Computed values

With r²SCAN, we obtain for a neutral carbon interstitial defect in HfZn$_{8}$ [I4/mmm] (27-atom cell) a maximum atomic displacement in the host lattice of 0.141 Å.